Computed values

H6Na2O6Pt (P-3)
functional: r2SCAN+rVV10
formation energy per atom: -1.22 eV/atom

AlCu2InS2Se2 (C2)
functional: hybrid DFT (HSE06)
formation energy per atom: -0.75 eV/atom

NiO4Sb (I4_1md)
functional: DFT (r2SCAN)
formation energy per atom: -1.33 eV/atom

O4RuSr (I4_1/a)
functional: DFT (r2SCAN)
formation energy per atom: -1.81 eV/atom

AuKNa2O2 (Pnnm)
functional: DFT (r2SCAN)
formation energy per atom: -1.21 eV/atom

AgAlCd2S4 (Pmn2_1)
functional: hybrid DFT (HSE06)
formation energy per atom: -0.84 eV/atom

Zr5Se8 (Cm)
functional: r2SCAN+rVV10
formation energy per atom: -1.52 eV/atom

ordered Mg0.5Zn0.5Se (P-4m2)
functional: DFT (r2SCAN)
formation energy per atom: -1.15 eV/atom

La2SbN (P4/nmm)
functional: r2SCAN+rVV10
formation energy per atom: -1.61 eV/atom

scheelite-type CaMoO4
functional: hybrid DFT (HSE06)
formation energy per atom: -2.55 eV/atom
measured: formation enthalpy -1541.4 kJ/mol (single crystal, 298 K)

O2PbY2 (I4/mmm)
functional: r2SCAN+rVV10
formation energy per atom: -2.84 eV/atom

La5SnTe4 (I4/m)
functional: r2SCAN+rVV10
formation energy per atom: -1.71 eV/atom

CaNiRuB2 (Fdd2)
functional: DFT (r2SCAN)
formation energy per atom: -0.45 eV/atom

DyTiSbO6 (P312)
functional: r2SCAN0
formation energy per atom: -2.89 eV/atom

Sc3Te4 (Cmmm)
functional: DFT (r2SCAN)
formation energy per atom: -1.43 eV/atom

CsI3Ni (P6_3/mmc)
functional: DFT (r2SCAN)
formation energy per atom: -0.92 eV/atom

F7SmZr (P2_1)
functional: DFT (r2SCAN)
formation energy per atom: -4.22 eV/atom

low-temperature Ge3Ru2
functional: DFT (r2SCAN)
formation energy per atom: -0.33 eV/atom

Ga2P2Sr (R-3m)
functional: hybrid DFT (HSE06)
formation energy per atom: -0.75 eV/atom

B2CoFe4Si (I4/mcm)
functional: DFT (r2SCAN)
formation energy per atom: -0.23 eV/atom

Co2Ga3 (P-3m1)
functional: DFT (r2SCAN)
formation energy per atom: -0.16 eV/atom

Ti4Al2CO (Pmma)
functional: DFT (r2SCAN)
formation energy per atom: -1.23 eV/atom

Ba2GaIr (R3m)
functional: rev-vdW-DF2
formation energy per atom: -0.41 eV/atom

Y4GaTe3 (P2/c)
functional: r2SCAN+rVV10
formation energy per atom: -1.43 eV/atom

Sc6Ir2O (P21/c)
functional: DFT (r2SCAN)
formation energy per atom: -1.29 eV/atom

KSbSn (P6_3mc)
functional: HSE06+D3
formation energy per atom: -0.39 eV/atom

Bi2Sc5Si2 (Cmce)
functional: DFT (r2SCAN)
formation energy per atom: -0.85 eV/atom

CuTa3 (P4/mmm)
functional: DFT (r2SCAN)
formation energy per atom: 0.09 eV/atom

Cd5Li2O5 (C2/m)
functional: DFT (r2SCAN)
formation energy per atom: -1.29 eV/atom

GeLa4Te3 (Cmmm)
functional: DFT (PBEsol)
formation energy per atom: -1.46 eV/atom

brown phase BaCuNd2O5
functional: r2SCAN+U+rVV10
formation energy per atom: -2.96 eV/atom

Ca3Ni2Zn2P4 (P-3m1)
functional: DFT (r2SCAN)
formation energy per atom: -0.93 eV/atom